Relaxed structures from a DFT study of these cases:
- an N vacancy with added Cl near the interface of Si3N4 on Si(001)
- an N vacancy near the interface of Si3N4 on Si(001)

They can include metastable forms and reference structures, such as a clean host or a free molecule. Learned potentials proposed many of the starting structures, and made any amorphous part.

A periodic cell (ClH18N71Si163, charge -1, net moment 1 μB), relaxed in r2SCAN:
253
Lattice="11.5491 0 0 0 11.5491 0 0.5542 0.4135 28.1478" pbc="T T T"
N 6.849 3.513 0.022
N 11.394 5.002 0.06
Si 6.569 8.931 0.051
N 6.569 10.621 0.13
H 0.098 5.967 0.235
N 4.031 3.917 0.46
N 4.161 0.211 0.573
Si 9.716 0.443 0.804
Si 9.926 4.531 0.969
Si 9.717 8.448 0.984
Si 2.468 3.451 1.136
Si 5.633 3.786 1.213
Si 2.55 11.512 1.236
Si 2.811 7.721 1.323
Si 5.649 11.402 1.415
Si 5.206 7.822 1.544
Si 9.966 2.359 2.219
Si 2.119 5.661 2.338
Si 9.767 6.369 2.368
Si 5.88 5.798 2.507
Si 9.624 10.196 2.485
Si 5.987 1.911 2.578
Si 2.158 9.633 2.574
Si 2.259 1.802 2.698
Si 5.711 9.667 2.93
Si 8.03 2.167 3.722
Si 0.179 6.055 3.699
Si 0.198 2.151 3.788
Si 7.868 6.048 3.768
Si 0.094 9.885 3.767
Si 3.958 5.774 3.885
Si 4.136 1.938 4.049
Si 7.817 9.849 3.953
Si 3.833 9.734 4.218
Si 0.178 4.113 5.112
Si 7.922 4.083 5.119
Si 0.159 7.928 5.143
Si 0.159 0.23 5.19
Si 7.884 0.277 5.22
Si 7.845 7.888 5.241
Si 4.037 3.933 5.303
Si 3.939 7.703 5.323
Si 3.994 0.129 5.484
Si 9.822 4.071 6.518
Si 9.802 0.196 6.59
Si 2.055 4.042 6.569
Si 6.011 4.044 6.563
Si 5.922 7.849 6.602
Si 2.01 7.855 6.619
Si 9.8 7.871 6.555
Si 2.004 0.213 6.684
Si 6 0.201 6.675
Si 9.804 2.161 7.912
Si 9.799 5.962 7.938
Si 9.797 9.794 7.936
Si 2.032 2.162 7.986
Si 5.966 2.157 7.978
Si 2.043 5.944 7.968
Si 5.956 5.944 7.963
Si 2.056 9.784 7.972
Si 5.961 9.777 7.968
Si 3.999 2.167 9.298
Si 7.902 2.165 9.311
Si 11.677 2.167 9.348
Si 3.999 5.975 9.295
Si 7.873 5.967 9.319
Si 11.696 5.954 9.342
Si 4.007 9.799 9.301
Si 7.881 9.78 9.324
Si 11.7 9.776 9.345
Si 4.007 0.203 10.606
Si 7.879 0.211 10.617
Si 11.704 0.2 10.636
Si 3.989 4.082 10.683
Si 7.865 4.072 10.716
Si 11.702 4.078 10.742
Si 4.002 7.879 10.696
Si 7.87 7.867 10.714
Si 11.709 7.854 10.737
Si 5.935 0.256 11.94
Si 2.091 0.231 11.97
Si 5.904 4.093 12.046
Si 9.79 11.7 11.983
Si 2.096 4.102 12.092
Si 9.781 4.084 12.088
Si 9.78 7.821 12.096
Si 2.095 7.88 12.108
Si 5.927 7.901 12.065
Si 9.797 2.085 13.293
Si 5.947 9.914 13.305
Si 2.141 2.134 13.368
Si 5.845 2.146 13.356
Si 9.774 9.784 13.367
Si 2.054 9.889 13.35
Si 5.93 5.983 13.472
Si 9.791 5.946 13.562
Si 2.134 5.978 13.564
Si 7.836 2.031 14.548
Si 11.732 2.03 14.624
Si 4.008 10.113 14.612
Si 7.843 9.778 14.699
Si 11.686 9.797 14.739
Si 3.98 2.236 14.863
Si 7.809 5.881 14.901
Si 11.748 5.94 14.949
Si 4.092 6.075 14.967
Si 4.109 8.278 15.968
Si 7.789 11.75 15.972
Si 7.888 3.776 16.062
Si 11.74 3.818 16.102
Si 7.747 7.892 16.148
Si 11.522 11.744 16.06
Si 3.838 0.319 16.233
Si 11.816 7.955 16.235
Si 4.137 4.109 16.392
H 9.607 9.771 17.186
Si 9.805 3.164 17.278
Si 9.725 8.276 17.308
Si 9.618 0.694 17.377
Si 2.327 8.585 17.403
Si 5.927 11.736 17.395
Si 5.883 8.563 17.474
Si 6.189 3.279 17.629
Si 2.046 3.926 17.553
Si 1.734 11.67 17.581
N 6.026 10.165 18.197
N 2.036 10.101 18.284
N 6.248 1.594 18.449
N 2.743 7.377 18.585
Cl 2.994 2.288 18.674
N 5.64 7.396 18.745
N 9.784 4.047 18.833
H 6.366 6.686 18.793
H 6.779 10.13 18.897
N 6.656 4.358 18.967
N 1.312 4.686 18.965
H 11.56 7.186 18.977
Si 4.178 6.841 19.431
N 4.026 5.111 19.478
N 11.068 9.846 19.506
Si 9.832 11.088 19.511
Si 1.339 7.295 19.61
Si 9.792 8.637 19.617
Si 8.235 4.069 19.67
Si 11.323 4.209 19.693
Si 1.193 10.111 19.826
Si 0.529 1.095 20.076
N 8.647 9.948 20.093
Si 6.43 1.685 20.211
Si 5.388 4.308 20.216
Si 2.476 4.922 20.313
N 11.949 2.776 20.481
N 10.459 0.644 20.61
N 7.853 2.6 20.593
N 1.616 8.709 20.596
N 5.165 2.717 20.762
H 9.872 1.435 20.86
N 1.755 6.335 20.915
H 3.999 10.232 20.892
N 1.549 11.457 20.912
N 9.308 7.691 21.007
N 8.417 5.017 21.102
H 6.1 8.62 21.074
N 10.986 4.985 21.235
N 4.168 7.183 21.207
N 6.01 0.528 21.492
H 6.527 5.827 21.618
Si 2.594 7.742 21.572
Si 8.329 9.133 21.612
N 5.804 5.121 21.685
Si 9.64 6.09 21.693
N 3.11 4.345 21.823
N 6.604 9.151 21.784
N 3.999 10.364 21.906
Si 11.265 3.386 21.951
Si 8.312 3.555 21.989
Si 4.918 1.761 22.168
Si 4.299 5.706 22.223
Si 5.712 10.539 22.299
Si 2.661 11.432 22.276
N 3.207 1.532 22.368
N 9.793 2.744 22.38
H 11.606 8.732 22.483
Si 2.535 3.06 22.823
H 11.027 11.506 22.8
N 0.839 2.965 23.139
N 11.328 7.95 23.066
N 2.438 8.073 23.161
N 8.966 9.487 23.235
N 9.331 6.361 23.431
N 8.001 3.765 23.704
N 5.461 2.003 23.826
Si 9.835 8.043 23.838
N 10.904 11.467 23.815
N 8.236 0.905 23.856
Si 9.117 2.375 23.898
N 4.228 5.921 23.925
N 2.131 10.813 23.866
Si 1.123 7.412 23.951
N 6.064 10.796 24.01
N 1.375 5.765 24.072
Si 9.239 11.036 24.176
H 4.453 7.898 24.265
N 3.08 3.493 24.372
Si 2.688 9.224 24.373
Si 6.604 0.851 24.452
H 0.6 5.243 24.467
Si 8.408 5.28 24.479
Si 2.832 5.172 24.737
N 4.321 8.789 24.735
Si 12.004 2.715 24.789
Si 0.803 11.505 24.788
N 7.061 6.262 24.884
Si 5.51 5.607 25.018
N 10.301 2.476 25.051
Si 4.472 2.764 25.066
Si 5.58 9.743 25.3
N 1.415 8.397 25.364
N 1.296 1.463 25.52
N 10.106 8.364 25.565
N 5.241 4.107 25.788
N 11.967 4.059 25.854
N 8.815 10.806 25.856
N 9.124 4.83 26.012
N 6.59 0.986 26.194
Si 10.335 3.683 26.235
N 11.886 10.688 26.164
N 3.929 1.701 26.309
N 6.995 8.81 26.283
Si 11.668 9.009 26.284
Si 6.786 7.045 26.441
Si 8.828 9.195 26.36
N 2.82 5.317 26.475
N 4.771 10.556 26.534
N 5.211 6.486 26.569
Si 2.307 1.694 26.928
Si 5.046 0.614 27.003
H 4.069 10.01 27.015
Si 8.015 11.914 27.034
Si 1.418 4.55 27.131
Si 4.445 5.037 27.066
H 10.332 3.228 27.623
Si 8.591 5.047 27.677
N 7.815 6.555 27.679
Si 12.002 11.055 27.84
N 9.051 1.314 27.887
N 2.055 3.162 27.92
H 2.988 8.324 28.039
N 11.609 9.224 28.048
N 2.042 11.866 27.99
H 7.734 2.956 28.114
H 8.402 7.285 28.073
N 8.848 8.979 28.07

A periodic cell (ClH18N71Si163, charge -2), relaxed in r2SCAN:
253
Lattice="11.5491 0 0 0 11.5491 0 0.5542 0.4135 28.1478" pbc="T T T"
N 6.832 3.524 0.013
N 11.377 5.031 0.059
Si 6.566 8.945 0.065
N 6.561 10.634 0.133
H 0.08 5.993 0.254
N 4.02 3.939 0.447
N 4.155 0.238 0.57
Si 9.702 0.443 0.831
Si 9.915 4.54 0.972
Si 9.709 8.442 0.999
Si 2.458 3.481 1.137
Si 5.619 3.797 1.209
Si 2.547 11.533 1.243
Si 2.808 7.734 1.314
Si 5.639 11.415 1.417
Si 5.199 7.825 1.541
Si 9.963 2.367 2.222
Si 2.113 5.676 2.333
Si 9.754 6.369 2.376
Si 5.875 5.801 2.504
Si 9.613 10.192 2.494
Si 5.981 1.92 2.572
Si 2.153 9.64 2.565
Si 2.256 1.822 2.691
Si 5.702 9.67 2.924
Si 8.025 2.164 3.713
Si 0.174 6.048 3.695
Si 0.195 2.147 3.784
Si 7.859 6.038 3.768
Si 0.091 9.877 3.764
Si 3.952 5.772 3.878
Si 4.131 1.935 4.04
Si 7.807 9.836 3.951
Si 3.825 9.722 4.212
Si 0.183 4.105 5.106
Si 7.923 4.071 5.116
Si 0.163 7.916 5.142
Si 0.163 0.222 5.183
Si 7.884 0.267 5.209
Si 7.842 7.876 5.241
Si 4.036 3.926 5.293
Si 3.937 7.692 5.322
Si 3.992 0.118 5.47
Si 9.828 4.051 6.507
Si 9.801 7.85 6.548
Si 9.805 0.178 6.574
Si 2.06 4.019 6.564
Si 6.011 4.023 6.55
Si 2.011 7.83 6.62
Si 5.92 7.828 6.599
Si 2.007 0.19 6.675
Si 5.999 0.182 6.659
Si 9.819 2.139 7.893
Si 5.962 5.914 7.949
Si 9.807 5.936 7.926
Si 9.805 9.776 7.918
Si 2.047 2.136 7.975
Si 5.97 2.134 7.96
Si 2.053 5.914 7.963
Si 2.064 9.762 7.963
Si 5.966 9.759 7.953
Si 4.013 2.129 9.288
Si 7.913 2.134 9.282
Si 11.691 2.132 9.332
Si 4.012 5.932 9.285
Si 7.88 5.922 9.301
Si 11.704 5.916 9.33
Si 11.706 9.747 9.331
Si 4.016 9.767 9.291
Si 7.889 9.754 9.303
Si 4.025 0.168 10.599
Si 7.896 0.187 10.593
Si 11.722 0.168 10.624
Si 4.012 4.038 10.677
Si 7.883 4.023 10.7
Si 11.72 4.036 10.728
Si 4.02 7.838 10.676
Si 7.88 7.829 10.675
Si 11.72 7.818 10.715
Si 5.961 0.224 11.921
Si 2.108 0.188 11.958
Si 5.93 4.029 12.038
Si 5.951 7.852 12.035
Si 9.802 11.671 11.959
Si 2.115 4.05 12.076
Si 9.8 4.021 12.07
Si 2.111 7.827 12.077
Si 9.781 7.764 12.055
Si 9.831 2.034 13.302
Si 9.772 9.733 13.301
Si 2.081 9.831 13.318
Si 5.991 9.869 13.262
Si 2.159 2.086 13.363
Si 5.854 2.089 13.371
Si 5.978 5.928 13.434
Si 2.151 5.927 13.533
Si 9.805 5.892 13.525
Si 7.86 1.99 14.547
Si 11.77 1.963 14.646
Si 4.058 10.052 14.558
Si 7.875 9.738 14.672
Si 11.677 9.718 14.653
Si 3.978 2.169 14.889
Si 7.842 5.831 14.891
Si 11.751 5.855 14.906
Si 4.136 6.001 14.898
Si 4.192 8.187 15.864
Si 11.627 11.616 16.023
Si 7.847 11.7 15.962
Si 7.905 3.732 16.07
Si 11.753 3.77 16.11
Si 7.804 7.859 16.124
Si 11.82 7.876 16.149
Si 3.901 11.754 16.233
Si 4.135 4.081 16.369
Si 2.346 8.59 17.163
H 9.678 9.718 17.241
Si 9.705 0.604 17.336
Si 9.826 3.099 17.284
Si 9.769 8.216 17.323
Si 5.93 8.524 17.426
Si 5.982 11.697 17.386
Si 1.861 11.094 17.451
Si 6.176 3.259 17.611
Si 2.044 3.955 17.559
N 6.043 10.119 18.175
N 6.244 1.569 18.447
N 2.843 7.485 18.475
Cl 2.915 2.309 18.574
H 6.402 6.63 18.735
N 5.716 7.38 18.724
N 9.776 4.001 18.843
H 11.695 7.422 18.868
H 6.772 10.064 18.901
N 6.631 4.347 18.959
N 1.285 4.743 18.968
N 1.284 11.599 19.049
Si 4.223 6.901 19.382
N 3.996 5.182 19.469
Si 1.462 7.551 19.494
Si 9.804 11.036 19.482
Si 8.215 4.054 19.661
Si 11.32 4.22 19.685
Si 9.729 8.59 19.658
N 11.02 9.754 19.707
N 8.581 9.93 20.082
Si 6.392 1.694 20.202
Si 5.344 4.332 20.194
Si 1.012 10.312 20.189
Si 0.525 1.097 20.306
Si 2.421 5.084 20.291
N 1.94 8.975 20.406
N 10.386 0.717 20.467
N 0.418 2.793 20.502
N 7.823 2.594 20.599
H 9.766 1.496 20.651
N 5.123 2.74 20.745
N 1.752 6.567 20.83
N 9.211 7.672 21.036
H 3.89 10.382 20.981
N 8.405 5.004 21.097
H 6.02 8.627 21.143
N 10.989 5.016 21.228
N 4.206 7.257 21.186
N 5.973 0.555 21.497
Si 2.667 7.911 21.527
N 1.201 11.493 21.497
H 6.514 5.819 21.603
Si 8.266 9.143 21.625
N 5.769 5.137 21.67
Si 9.609 6.087 21.697
N 3.031 4.47 21.802
N 6.544 9.189 21.815
Si 11.25 3.422 21.955
Si 8.295 3.548 21.986
N 3.937 10.462 21.999
Si 4.893 1.798 22.167
Si 4.282 5.773 22.199
Si 5.669 10.587 22.33
N 3.182 1.611 22.38
N 9.786 2.757 22.374
Si 2.611 11.518 22.488
H 11.543 8.896 22.609
Si 2.51 3.152 22.8
H 11.112 11.467 22.868
N 11.3 8.012 23.044
N 0.825 3.03 23.148
N 2.4 8.209 23.119
N 8.938 9.501 23.238
N 9.342 6.363 23.441
N 7.99 3.776 23.702
N 5.445 2.028 23.827
Si 9.813 8.057 23.843
N 8.229 0.926 23.864
Si 9.115 2.393 23.896
N 4.217 5.982 23.91
Si 1.115 7.478 23.906
N 10.902 11.454 23.869
N 1.374 5.833 24.041
N 6.052 10.829 24.034
N 2.19 10.883 24.071
Si 9.226 11.049 24.187
H 4.45 7.916 24.276
N 3.072 3.554 24.351
H 0.594 5.318 24.438
Si 2.69 9.26 24.431
Si 6.596 0.884 24.465
Si 8.399 5.288 24.482
Si 2.821 5.232 24.727
Si 11.998 2.764 24.792
N 4.319 8.8 24.757
N 7.056 6.283 24.875
Si 0.778 11.537 24.877
N 10.299 2.51 25.045
Si 5.497 5.643 25.006
Si 4.449 2.799 25.056
Si 5.577 9.765 25.317
N 1.395 8.421 25.356
N 1.259 1.513 25.558
N 10.093 8.383 25.569
N 5.224 4.143 25.771
N 11.954 4.118 25.842
N 8.79 10.822 25.861
N 9.105 4.842 26.016
N 6.583 1.025 26.206
Si 10.33 3.711 26.235
N 11.846 10.704 26.227
N 3.911 1.736 26.305
N 6.988 8.826 26.284
Si 11.656 9.018 26.306
Si 6.781 7.064 26.438
Si 8.815 9.213 26.367
N 2.808 5.359 26.467
N 4.766 10.585 26.542
N 5.203 6.514 26.559
Si 2.292 1.729 26.947
Si 5.032 0.65 27.002
Si 8.006 11.931 27.043
Si 1.406 4.591 27.127
Si 4.434 5.067 27.057
H 4.087 10.037 27.052
H 10.34 3.236 27.616
Si 8.577 5.058 27.681
N 7.806 6.569 27.675
N 9.058 1.319 27.89
N 2.042 3.202 27.916
Si 11.998 11.056 27.896
H 2.988 8.332 28.027
N 2.034 11.893 28
H 7.719 2.968 28.107
H 8.388 7.297 28.078
N 8.844 8.991 28.074
N 11.614 9.201 28.075

A periodic cell (ClH18N71Si163, charge -2), relaxed in r2SCAN:
253
Lattice="11.5491 0 0 0 11.5491 0 0.5542 0.4135 28.1478" pbc="T T T"
N 6.852 3.503 0.026
Si 6.563 8.919 0.029
N 11.395 4.996 0.067
N 6.571 10.607 0.13
H 0.087 5.967 0.223
N 4.028 3.915 0.453
N 4.161 0.199 0.569
Si 9.714 0.431 0.795
Si 9.921 4.529 0.963
Si 9.713 8.437 0.971
Si 2.468 3.444 1.128
Si 5.629 3.78 1.206
Si 2.551 11.504 1.233
Si 2.812 7.717 1.326
Si 5.651 11.391 1.406
Si 5.208 7.821 1.542
Si 9.963 2.351 2.212
Si 2.118 5.655 2.336
Si 9.765 6.363 2.367
Si 5.877 5.794 2.503
Si 9.622 10.184 2.479
Si 5.985 1.904 2.572
Si 2.162 9.63 2.578
Si 2.263 1.798 2.695
Si 5.712 9.664 2.929
Si 8.028 2.162 3.721
Si 0.179 6.053 3.697
Si 0.198 2.148 3.783
Si 7.866 6.044 3.767
Si 0.093 9.882 3.765
Si 3.958 5.772 3.884
Si 7.819 9.845 3.955
Si 4.138 1.935 4.05
Si 3.837 9.736 4.221
Si 0.179 4.111 5.11
Si 7.922 4.08 5.119
Si 0.162 7.927 5.141
Si 0.16 0.229 5.19
Si 7.886 0.273 5.224
Si 7.847 7.884 5.241
Si 4.04 3.932 5.303
Si 3.943 7.702 5.321
Si 3.996 0.13 5.489
Si 9.824 4.071 6.518
Si 9.805 0.196 6.597
Si 2.057 4.043 6.569
Si 6.013 4.045 6.566
Si 5.925 7.849 6.603
Si 2.015 7.857 6.617
Si 9.805 7.869 6.555
Si 2.005 0.216 6.687
Si 6.003 0.203 6.68
Si 9.807 2.166 7.92
Si 9.81 5.963 7.942
Si 9.805 9.789 7.945
Si 2.032 2.166 7.991
Si 5.97 2.161 7.985
Si 2.048 5.947 7.969
Si 5.963 5.948 7.97
Si 2.061 9.785 7.975
Si 5.964 9.778 7.97
Si 4 2.175 9.303
Si 7.904 2.174 9.32
Si 4.002 5.981 9.301
Si 7.887 5.975 9.321
Si 4.013 9.804 9.306
Si 7.881 9.778 9.326
Si 11.68 2.173 9.357
Si 11.705 5.957 9.35
Si 11.711 9.774 9.354
Si 4.009 0.21 10.608
Si 7.889 0.211 10.61
Si 11.713 0.201 10.638
Si 3.991 4.091 10.693
Si 7.876 4.089 10.722
Si 4.009 7.884 10.706
Si 7.873 7.872 10.724
Si 11.712 4.085 10.754
Si 11.722 7.854 10.754
Si 5.948 0.252 11.93
Si 2.097 0.239 11.978
Si 9.795 11.709 11.982
Si 2.105 4.107 12.115
Si 5.911 4.105 12.053
Si 9.792 4.1 12.103
Si 2.112 7.884 12.133
Si 5.93 7.881 12.085
Si 9.784 7.857 12.106
Si 5.873 2.146 13.334
Si 9.819 2.089 13.293
Si 5.972 9.906 13.293
Si 2.144 2.134 13.383
Si 9.817 9.817 13.397
Si 2.075 9.902 13.367
Si 5.881 5.967 13.527
Si 2.138 5.981 13.597
Si 9.779 5.985 13.559
Si 7.855 2.032 14.541
Si 11.73 2.064 14.643
Si 4.053 10.108 14.601
Si 7.864 9.793 14.696
Si 4.025 2.197 14.823
Si 11.724 9.895 14.788
Si 7.798 5.879 14.9
Si 11.723 6.023 14.932
Si 4.052 5.996 15.088
Si 11.715 3.925 16.039
Si 4.093 8.284 15.975
Si 7.849 11.76 15.98
Si 7.873 3.772 16.065
Si 7.748 7.895 16.133
Si 3.881 0.31 16.21
Si 11.683 0.277 16.172
Si 11.842 8.034 16.241
Si 4.007 3.918 16.503
Si 9.82 3.19 17.245
H 9.572 9.779 17.181
Si 9.728 8.286 17.287
Si 9.689 0.714 17.366
Si 2.35 8.748 17.44
Si 5.969 11.737 17.375
Si 1.86 3.336 17.521
Si 5.884 8.564 17.462
Si 6.179 3.249 17.638
Si 1.879 0.47 17.786
N 6.062 10.162 18.17
N 2.053 10.244 18.325
N 6.325 1.584 18.446
N 2.767 7.42 18.53
N 5.646 7.397 18.737
N 9.813 4.021 18.832
H 6.381 6.697 18.795
N 1.373 4.426 18.938
H 11.582 7.086 18.855
H 6.815 10.12 18.87
N 6.688 4.342 18.96
Cl 3.39 1.228 19.233
N 4.061 5.089 19.442
Si 4.172 6.83 19.395
Si 1.342 7.271 19.509
N 11.039 9.834 19.491
Si 9.81 11.085 19.51
Si 9.773 8.629 19.598
Si 8.267 4.04 19.663
Si 11.359 4.128 19.704
Si 1.163 10.128 19.83
Si 0.458 1.036 20.143
N 8.613 9.923 20.066
Si 6.452 1.678 20.211
Si 5.424 4.318 20.206
Si 2.499 4.842 20.22
N 1.551 8.661 20.539
N 7.879 2.583 20.603
N 11.896 2.708 20.554
N 10.369 0.59 20.692
N 5.218 2.74 20.792
N 1.76 6.275 20.788
H 9.78 1.388 20.904
H 3.975 10.265 20.885
N 9.3 7.678 20.999
N 8.421 5.002 21.096
H 6.084 8.619 21.062
N 1.419 11.376 21.06
N 10.994 4.963 21.236
N 4.137 7.17 21.179
N 6.016 0.524 21.498
Si 2.541 7.695 21.507
H 6.495 5.891 21.606
Si 8.312 9.122 21.59
N 5.807 5.152 21.678
Si 9.647 6.072 21.673
N 3.103 4.332 21.795
N 6.588 9.138 21.782
N 3.984 10.366 21.904
Si 11.248 3.377 21.979
Si 8.302 3.552 21.995
Si 4.913 1.755 22.16
Si 4.274 5.697 22.189
Si 5.696 10.534 22.282
Si 2.638 11.421 22.287
N 3.203 1.522 22.386
N 9.776 2.759 22.425
H 11.586 8.686 22.419
Si 2.524 3.054 22.806
H 11.036 11.482 22.802
N 11.311 7.939 23.048
N 2.409 8.058 23.108
N 0.831 2.966 23.167
N 8.951 9.48 23.226
N 9.321 6.35 23.422
N 7.967 3.762 23.719
N 5.455 1.991 23.829
Si 9.82 8.034 23.816
N 10.906 11.453 23.819
N 8.227 0.897 23.867
Si 9.092 2.377 23.919
N 4.215 5.913 23.907
Si 1.107 7.398 23.921
N 2.148 10.804 23.899
N 6.052 10.783 24.004
N 1.365 5.753 24.056
H 4.45 7.882 24.238
Si 9.238 11.028 24.163
Si 2.677 9.199 24.334
Si 6.593 0.837 24.444
N 3.076 3.487 24.363
H 0.585 5.221 24.421
Si 8.396 5.278 24.468
Si 2.823 5.162 24.719
N 4.308 8.767 24.715
Si 11.987 2.7 24.8
Si 0.805 11.488 24.789
N 7.05 6.261 24.881
Si 5.496 5.602 24.998
N 10.281 2.462 25.076
Si 4.464 2.756 25.054
N 1.407 8.374 25.339
Si 5.558 9.733 25.281
N 1.281 1.45 25.536
N 10.101 8.35 25.552
N 5.234 4.103 25.781
N 11.954 4.049 25.863
N 8.816 10.795 25.854
N 9.116 4.836 26.011
N 6.583 0.968 26.193
Si 10.322 3.684 26.237
N 11.887 10.668 26.165
N 3.924 1.697 26.311
N 6.988 8.801 26.285
Si 11.667 8.988 26.264
Si 8.827 9.184 26.347
Si 6.771 7.035 26.433
N 2.811 5.307 26.467
N 4.765 10.538 26.534
N 5.196 6.483 26.559
Si 2.301 1.686 26.927
Si 5.039 0.601 26.993
H 4.031 10.008 26.984
Si 8.012 11.9 27.024
Si 1.412 4.543 27.127
Si 4.437 5.032 27.05
H 10.308 3.24 27.632
Si 8.582 5.046 27.67
N 7.79 6.546 27.685
Si 12.002 11.035 27.833
N 9.041 1.3 27.891
N 2.05 3.156 27.924
H 2.986 8.319 28.044
N 11.609 9.202 28.041
N 2.039 11.857 27.995
H 7.738 2.946 28.117
H 8.386 7.277 28.064
N 8.845 8.963 28.061
